Calculated properties

compound  system  theory  shortest bond from adsorbate C to surface Rh [angstrom]
C2H2/Rh(111), clean surface  adsorbed as the whole molecule, 1.01 per square nanometre  rev-vdW-DF2  2.01